Simulation summary

Task: estimate the DFT-r2SCAN result for Al3InZn4Sr2 in P-4m2, #115.
Answer: Zn 3d electron count per atom (filled states) 10, centre of gravity of the occupied Zn 3d states with respect to the Fermi energy -7.45 eV, In 5s electron count per atom (filled states) 1.4, centre of gravity of the occupied In 5s states with respect to the Fermi energy -5.71 eV, In 5p electron count per atom (filled states) 2.9 and centre of gravity of the occupied In 5p states with respect to the Fermi energy -2.77 eV

Q: What does DFT-r2SCAN give for Ir2RhTi in P4/mmm, #123?
A: The real permittivity ε′ at 633 nm is 17 and the Im(ε) at 633 nm is 42.

Task: estimate the r²SCAN+rVV10 result for Cs2PbBi in Pbcm.
Answer: Pb–Bi nearest-neighbor distance 3.10 Å and Cs–Bi nearest-neighbor distance 3.85 Å

Q: What does r²SCAN+rVV10 give for europium(II) bromide in P4/n, #85?
A: The magnetisation μ0M is 0.89 T.

Q: What does DFT-r2SCAN give for triclinic tungsten trioxide?
A: The B0 is 42 GPa.
Experimentally, WO3 (P21/c) has a bulk modulus of 27 GPa.

Q: What does DFT-r2SCAN give for Zn2RuHf3 in P4/mmm, #123?
A: The theoretical VBM–CBM gap is 0.00 eV.

Task: estimate the r²SCAN+rVV10 result for NpNa2Cs2Te4 in C2/m, #12.
Answer: E above hull 49 meV per atom, cohesion energy 3.29 eV per atom, D_calc 5.11 g/cm³ and heat of formation with spin-orbit effects included -1.197 eV per atom

Q: What does r²SCAN+rVV10 give for Ba2SiAs2 in P21/c?
A: The energy offset between the first and second valence bands is 0.39 eV.

Q: What does DFT-r2SCAN give for TlSc3B in Pm-3m, #221?
A: The DOS at the Fermi level (SOC included) is 0.81 per eV per atom.

Q: What does DFT-r2SCAN give for Sn5In in P-1, #2?
A: The ε″ (interband, 3 eV) is 6.0 and the ε″ (interband, 5 eV) is 4.3.

Task: estimate the DFT-r2SCAN result for WV4Ta in F-43m, #216.
Answer: shear modulus 94.7 GPa, Young's modulus of elasticity 250 GPa, Poisson's ratio ν 0.32, D_calc 10.9 g/cm³, bulk modulus (K) 233 GPa and universal anisotropic index 0.00

Q: What does DFT-r2SCAN give for Sn7Cu4Ca3 in C2/m, #12?
A: The average Bader volume of Ca is 14.6 Å3, the average Bader volume of Cu is 18.6 Å3 and the average Bader volume of Sn is 27.8 Å3.

Task: estimate the r²SCAN+rVV10 result for C10H15N3O2 in P2/c, #13.
Answer: mean atoms-in-molecules (AIM) charge on C 0.21 e, mean atoms-in-molecules (AIM) charge on H 0.09 e, mean atoms-in-molecules (AIM) charge on O -0.56 e and mean atoms-in-molecules (AIM) charge on N -0.79 e

Task: estimate the DFT-r2SCAN result for PtSc3 in Cmcm, #63.
Answer: worst-axis ρ0λ 73.2 ×10⁻¹⁶ Ω m² and spin polarization of the current 8 %

Task: estimate the DFT-r2SCAN result for Ir2Ca3B in C2/c, #15.
Answer: ε″ (interband, 3 eV) 8.3 and ε″ (interband, 5 eV) 5.1

Task: estimate the DFT-r2SCAN result for Cu2Mg4La in P42/mnm, #136.
Answer: Mg–Cu nearest-neighbor distance 2.67 Å and La–Cu nearest-neighbor distance 3.09 Å

Task: estimate the r²SCAN+rVV10 result for Li3TeI in P21/m, #11.
Answer: Te 5s electron count per atom (filled states) 1.8, DOS-weighted average of E − E_VBM over occupied Te 5s states -9.65 eV, Te 5p electron count per atom (filled states) 5.4, DOS-weighted average of E − E_VBM over occupied Te 5p states -1.13 eV, I 5p electron count per atom (filled states) 5.6 and DOS-weighted average of E − E_VBM over occupied I 5p states -2.62 eV

Q: What does r²SCAN+rVV10 give for C10H12ClCuNO4 in P-1, #2?
A: The Cu quadrupolar coupling magnitude is 86.4 MHz, the maximum copper nuclear quadrupole resonance (NQR) frequency is 43.2 MHz, the Cl-site Vzz is 36.2 ×10²¹ V/m², the chlorine electric field gradient (EFG) asymmetry parameter is 0.03, the Cl quadrupolar coupling magnitude is 71.4 MHz and the maximum chlorine nuclear quadrupole resonance (NQR) frequency is 35.7 MHz.

Q: What does r²SCAN+U give for CrCu2Tl3F9 in C2/m, #12?
A: The abs(m_spin) on Cu (SOC) is 0.41 μB, the abs(m_spin) on Cr (SOC) is 2.41 μB and the spin contribution to the total magnetic moment with SOC is 3.99 μB per formula unit.

Q: What does DFT-r2SCAN give for Zn4Cu5Te3O18 in C2/c, #15?
A: The second-order elastic constant C46 is 8.0 GPa.

Q: What does DFT-HSE06 give for Ni3LiCl8 in C2/m, #12?
A: The magnitude of the largest Ni magnetic moment within atomic spheres is 1.66 μB and the magnitude of the largest Cl magnetic moment within atomic spheres is 0.15 μB.

Task: estimate the r²SCAN+rVV10 result for IrRhLa4Se2 in P2/m, #10.
Answer: Ir 5d electron count per atom (filled states) 8.1, centre of gravity of the occupied Ir 5d states with respect to the Fermi energy -2.54 eV, Se 4p electron count per atom (filled states) 4.5 and centre of gravity of the occupied Se 4p states with respect to the Fermi energy -3.65 eV

Q: What does DFT-r2SCAN give for Rh4Pt3Zn in C2/m?
A: The ħω_p (intraband, unscreened) is 3.82 eV, the minimum Drude plasma frequency over polarization directions is 3.60 eV, the negative of the ratio of the real to the imaginary part of the permittivity at 633 nm is 1.0, the solar energy absorption of an opaque layer is 22 %, the fraction of daylight transmitted by a 10-nm-thick film is 15 % and the spectral width of the indefinite-permittivity range is 0.00 eV.

Q: What does r²SCAN+rVV10 shifted to the HSE06 gap give for C9H14BrN in P21, #4?
A: The n∞ is 1.70, the ε∞ is 2.89, the refractive index n (λ = 589 nm) is 1.73, the birefringence Δn at long wavelengths is 0.126, the birefringence value (Δn) at λ = 589 nm is 0.141 and the constringence is 30.